Calculated properties

We ran PET-OMat-S (machine-learned potential) on ScCuOS (P4/nmm) and found that its C$_{44}$ is 2.79 GPa, its polycrystalline Poisson's ratio ν (Hill average) is 0.404, its speed of sound (longitudinal, polycrystalline) is 5.124 km s⁻¹, its shear sound speed (polycrystalline) is 2.053 km s⁻¹ and its Debye temperature derived from elastic moduli is 288.7 K.

When TiFe$_{2}$Pb (#225) is calculated with BEEF-vdW, the C$_{44}$ is 85.84 GPa, the polycrystalline Poisson's ratio ν (Hill average) is 0.281, the speed of sound (longitudinal, polycrystalline) is 5.139 km s⁻¹, the shear sound speed (polycrystalline) is 2.839 km s⁻¹ and the Debye temperature derived from elastic moduli is 385.4 K.